NbRh2Zn in I4/mmm; HSE06; Debye characteristic temperature from elastic data: 402.6 K
ZrTiGe2O8 in Immm, at 5 GPa; PBEsol; average volume per atom: 10 Å^3/atom